When triclinic C13H12N2O2 (P-1) is calculated with r2SCAN+rVV10, the hole mass (at 13° from [01−1]) is 3.8 m_e, the hole mass (at 9° from a) is 9.8 m_e and the hole mass (at 21° from the normal to the ac plane) is 43 m_e.